DFT results

1. ordered ZrRu₂Sn₀.₅Ge₀.₅ (space group P4/mmm): r²SCAN+rVV10 density 10.21 g/cm^3, energy relative to the most stable decomposition products 14 meV per atom, atomisation energy per atom 6.45 eV per atom
2. Pt₅P₅HS₅Cl₂ (space group Cc): r2SCAN meta-GGA formation energy -0.64 eV per atom
3. ReTcSe2S2 (space group P-1): vdW-DF-cx volume 19.3 Å^3/atom
4. VW₃ (space group Fm3̄m): r2SCAN meta-GGA net magnetization 0.00 μ_B/atom
5. LaBiO3 (space group R-3), (0001) surface: r2SCAN meta-GGA surface energy per unit area 0.21 J m⁻²
6. Mg₃Si(BO₃)₂(CO₃)₂ (space group R3̄): r²SCAN+rVV10 incompressibility 151 GPa
7. MgSb₂I₂ (space group R3̄m): HSE06 with spin-orbit coupling where it matters, over all directions CBM effective mass 0.36 m_0
8. tetragonal TmAgTe₂, carriers: holes: a thermal average over PBEsol's bands (fitted to HSE06's) hole conductivity effective mass (HSE06 bands) 0.417 m_0
9. NaAlSi6O(CN2)4N6 (space group P1): PBE0, of the electrons alone, at long wavelengths optical birefringence 0.298, refractive index n 1.719
10. Sc₃SiSe₂ (space group C2/c): r2SCAN meta-GGA net magnetization 0.00 μ_B/atom
11. BaTi2VCo3Sb4 (space group R3m): r2SCAN meta-GGA volume 20.3 Å^3/atom
12. YTaN₂ (space group P6₃/mmc): r2SCAN meta-GGA incompressibility 260 GPa
13. GaI (space group Cmcm): r²SCAN+rVV10 volume 34.7 Å^3/atom
14. CsK₂Fe₈Te₈ (space group Immm): r2SCAN meta-GGA density 5.07 g/cm^3, energy relative to the most stable decomposition products 38 meV per atom, atomisation energy per atom 3.46 eV per atom, electronic DOS g(E_F) 0.33 per eV per atom
15. ordered Hf₀.₅Zr₀.₅B₂ (202̄3) (space group P6/mmm): r2SCAN meta-GGA surface energy per unit area 3.33 J m⁻²
16. Ga₂Se₅ (space group C2), bands: hse06, direction: fastest, kelvin: 300, field: 100, length: 50: ensemble Monte Carlo (on r²SCAN's valleys corrected by HSE06) average electron transit velocity for the first 50 nm traveled in a 100 kV/cm field 0.74 10⁷ cm/s, MC-simulated electron mobility μ_n along the applied field 98 cm2/V·s
17. Sc₂SeS₂ (space group Immm): r2SCAN meta-GGA a-axis lattice thermal conductivity at room temperature (r2SCAN, phonon BTE) 12.73 W/m·K, phonon thermal conductivity along b at room temperature from r²SCAN Boltzmann transport calculations 9.78 W/m·K, c-axis lattice thermal conductivity at room temperature from the Boltzmann transport equation with r2SCAN 7.66 W/m·K, phonon mean free path at 50% cumulative lattice thermal conductivity at room temperature (BTE, r2SCAN) 37.0 nm, r2SCAN-BTE orientationally averaged lattice thermal conductivity at room temperature in the isotopically pure limit 10.20 W/m·K, four-phonon contribution to the total scattering rate of heat-carrying phonons at room temperature (BTE, r2SCAN) 12.6 %
18. TiV₄B₆ (space group Cmmm): r2SCAN meta-GGA volume 8.8 Å^3/atom
19. LiGa3Al6SnAs10 (space group R3m), temperature: 300: HSE06 hybrid DFT BTE-calculated κ_latt in the direction of easiest heat flow at room temperature (DFT-HSE06) 23.21 W/m·K, mean lattice contribution to the thermal conductivity at room temperature with all elements monoisotopic (Boltzmann equation, HSE06) 16.62 W/m·K, 4ph share of the total scattering rate of heat-carrying phonons at room temperature (HSE06 phonon BTE) 12.2 %, phonon mean free path at 50% cumulative lattice thermal conductivity at room temperature (BTE, HSE06) 81.5 nm, HSE06 lattice thermal conductivity in the a direction at room temperature from the phonon BTE 23.21 W/m·K, b-axis lattice thermal conductivity at room temperature (HSE06, phonon BTE) 23.21 W/m·K
20. AsSe (space group I4/mmm): rev-vdW-DF2 formation energy 0.01 eV per atom; vs experiment: As4Se4 (monoclinic, P21/c): formation enthalpy = -154 kJ/mol (298.15 K)
21. GdAuO₃ (space group Pnma): r2SCAN meta-GGA net magnetization 0.00 μ_B/atom
22. Mg₂Fe₃GeSi₂N₈ (space group P1): r2SCAN meta-GGA largest atomic magnetic moment 3.40 μB, magnetization 0.26 T, absolute spin polarisation at the Fermi level 100 %, energy advantage of parallel spin alignment over the best alternative arrangement -233 meV per magnetic atom
23. rutile-type ZrO₂ (space group P4₂/mnm): DD-r²SCANH with spin-orbit coupling calculated VBM–CBM gap 6.05 eV; vs experiment: ZrO2 (phase not stated): band gap = 5.8 eV (gate oxide)
24. Ba₄Bi₃HgO₁₂ (space group R3̄c): r²SCAN+rVV10 volume 15.9 Å^3/atom